DFT results

Task: estimate the r2SCAN+rVV10 result for K4P2S6 in P2_1/c, monoclinic.
Answer: shear modulus 10.0 GPa, Young's modulus E 25.2 GPa, Poisson's coefficient ν 0.26, density ρ 2.11 g cm⁻³, inverse volume compressibility 17.3 GPa and universal anisotropy index A^U 0.74

Task: estimate the r2SCAN result for La2Fe3Sn5 in C2/m, monoclinic.
Answer: E_form -0.26 eV/atom

Q: What does r2SCAN+rVV10 give for K2CeUS4 in P2/m, monoclinic?
A: The avg. Bader vol. (K) is 21.1 Å³, the avg. Bader vol. (Ce) is 20.7 Å³, the avg. Bader vol. (U) is 21.7 Å³ and the avg. Bader vol. (S) is 33.8 Å³.

Task: estimate the r2SCAN result for YRhPdSi2 in I-4m2, tetragonal.
Answer: B_0 151 GPa

Task: estimate the r2SCAN result for ZrFe4P12 in Im-3, cubic.
Answer: C_abs/V of a small sphere in water (400–700 nm) 6.8 μm²/μm³ and C_abs/V of a small sphere in water (700–1350 nm) 3.0 μm²/μm³

Q: What does r2SCAN give for Tl4TeO5 in P-1, triclinic?
A: The E_form is -0.92 eV/atom.

Task: estimate the r2SCAN result for HfIrCu4 in F-43m, cubic.
Answer: C_abs/V of a small sphere in water (400–700 nm) 12 μm²/μm³ and C_abs/V of a small sphere in water (700–1350 nm) 5.4 μm²/μm³

Q: What does r2SCAN shifted to the HSE06 gap give for Y5O4(TeO3)2Cl3 in C2/m, monoclinic?
A: The energy at which direct absorption first reaches 1 per micrometre is 4.96 eV, the calculated E_onset − E_g is 0.02 eV, the energy at which direct absorption first reaches 10 per micrometre is 5.47 eV, the coefficient of direct absorption for 589 nm light is 0.00 per μm and the η_max of an ideal 0.5 μm thick solar cell (direct transitions only) is 0.0 %.

Task: estimate the r2SCAN result for LaSc3Al8 in R3m, rhombohedral.
Answer: distance between nearest aluminum atoms 2.67 Å, shortest Sc–Al distance 3.12 Å and shortest La–Al distance 3.19 Å

Task: estimate the r2SCAN result for MnRu3 in Imm2, orthorhombic.
Answer: E_form -0.03 eV/atom

Task: estimate the r2SCAN result for Pd6PtGa2 in Fmmm.
Answer: electron occupation of the 4p subshell per gallium atom 2.0 and occupied Ga 4p band centre relative to E_F -4.19 eV

Task: estimate the r2SCAN result for Tl3AgMg2F9 in C2/m, monoclinic.
Answer: calculated smallest direct gap 0.46 eV and calculated band gap with SOC 0.46 eV

Q: What does r2SCAN give for Sc3NiIr2Al3 in P-62m, hexagonal?
A: The optical dielectric constant (real part, 633 nm) is -2.8 and the optical dielectric constant (imaginary part, 633 nm) is 18.

Q: What does r2SCAN give for zavaritskite (bismuth oxide fluoride)?
A: The electron effective mass is 0.53 m_0.

Q: What does r2SCAN give for RbBeH3 in P2_1/c, monoclinic?
A: The electron occupation of the 4p subshell per rubidium atom is 6.0, the Rb 4p-band center vs. VBM (occupied states) is -9.55 eV, the electron occupation of the 1s subshell per hydrogen atom is 1.2 and the H 1s-band center vs. VBM (occupied states) is -1.61 eV.

Task: estimate the r2SCAN result for K3CaHAs2O8 in C2/m, monoclinic.
Answer: electron occupation of the 4p subshell per arsenic atom 1.2, As 4p-band center vs. VBM (occupied states) -3.98 eV, electron occupation of the 2p subshell per oxygen atom 5.1 and O 2p-band center vs. VBM (occupied states) -1.75 eV